| crystal | case | theory | remark | surface energy (mean of both faces, relative to the crystal and free HCl at 0 K) [J/m²] | energy relative to the bulk monoclinic (P21/c) phase and free HCl at 0 K [meV per cation] |
|---|---|---|---|---|---|
| freestanding HfO$_{2}$ membrane with (110) faces and 6 cation layers, derived from the tetragonal P42/nmc polymorph | indexed on a 3.6 × 3.6 × 5.2 Å cell, with 2 HCl taken up on each face per 26 Å² cell | HSE06 on r²SCAN+rVV10 geometries | not checked against measurements; it may have no barrier to the lower form; only metastable | 0.12 | 186.2 |